First-principles data

Calculations on Br3RbTl (C2/m) (start: r²SCAN) with GW (G₀W₀@r2SCAN) yield a computed energy band gap of 3.60 eV. With r2SCAN+U+rVV10, we obtain for post-perovskite Mn2O3 (Cmcm) a computed energy band gap of 0.44 eV. Measurements on Mn2O3 (ζ, perovskite, P-1) find a band gap of 0.45 eV (direct). Calculations on MnO4V3 (I4/mmm) with r2SCAN+U yield a computed energy band gap of 1.94 eV. Calculations on Br3Li5Se (P3m1) with DFT (PBE) yield a computed energy band gap of 3.24 eV. Calculations on ordered Mg0.75Zn0.25S (P2/m) with r2SCANh yield a computed energy band gap of 3.65 eV. Calculations on La2PdSe4 (I-42d) with r2SCAN+rVV10 yield a computed energy band gap of 0.00 eV. Calculations on Be2Ca2N4Zr (P-1) with r2SCAN meta-GGA yield a computed energy band gap of 1.62 eV. Calculations on AlBaF5 (P2_12_12_1) with an optimally tuned hybrid with spin-orbit coupling yield a computed energy band gap of 13.35 eV.